Computed values

Formula, System, Functional, Remark, Result
α-cristobalite SiO2(101) with 2.4 OSiMe3 and 2.4 OH per nm², "O atom (in C5H10O2; bonded to C, and to Si of the surface) of reacted tBuCOOH (turned into C6H13O2 (with CH3 from the slab, on Si)), coverage 0.61 per nm²", r2SCAN ΔSCF on r2SCAN+rVV10 geometries, "its lab check passed, but had no case like this; one of several forms of this termination; other products may be lower", "O 1s binding energy (referenced to the vacuum level of the adsorbate-free surface, calibrated to one measured line) 536.98 eV; O 1s chemical shift referenced to the substrate's own O 1s line -0.28 eV; initial-state contribution to the O 1s core-level shift relative to the substrate peak -0.05 eV; O 1s XPS shift due to final-state effects, measured from the substrate's own peak -0.23 eV"
amorphous HfO₂ with 6.7 OH groups/nm², "O atom (bonded to H and C; donating an H bond to O) of intact adsorbed HCOOH, surface coverage 0.84 nm⁻²", r2SCAN ΔSCF on r2SCAN+rVV10 geometries, "its lab check passed, but had no case like this; one small patch, and a learned potential made the glass; at best metastable, as a reacted form is lower", "O 1s binding energy (referenced to the vacuum level of the adsorbate-free surface, calibrated to one measured line) 538.31 eV; O 1s chemical shift referenced to the substrate's own O 1s line 3.96 eV; initial-state contribution to the O 1s core-level shift relative to the substrate peak 2.50 eV; O 1s XPS shift due to final-state effects, measured from the substrate's own peak 1.46 eV"
hydroxylated (0001) surface of α-Al₂O₃ with a bridging OH density of 15.3 nm⁻², "surface O atom (bonded to H and 2 Al, and to Al of the adsorbate; donating 2 H bonds to O; level with the adsorbate-free surface's top heavy atom) beside intact adsorbed AlMe, surface coverage 0.73 nm⁻²", HSE06 ΔSCF on r2SCAN+rVV10 geometries, "its lab check passed, but had no case like this; at best metastable, as a reacted form is lower; a bond of the surface opens", "O 1s binding energy (referenced to the vacuum level of the adsorbate-free surface, calibrated to one measured line) 535.60 eV; O 1s chemical shift referenced to the substrate's own O 1s line 1.44 eV"